DFT results

AsSSc (#129)
functional: DFT-r2SCAN
density ρ: 4.23 g/cm3
decomposition energy ΔEd (compound minus competing phases): 161 meV/atom
cohesive energy (E_coh): 4.70 eV per atom
density of states at the Fermi energy: 0.35 per eV per atom

LaZnSnAs (I4/mmm)
functional: r²SCAN+rVV10
density ρ: 6.97 g/cm3
decomposition energy ΔEd (compound minus competing phases): 167 meV/atom
cohesive energy (E_coh): 3.87 eV per atom
density of states at the Fermi energy: 0.32 per eV per atom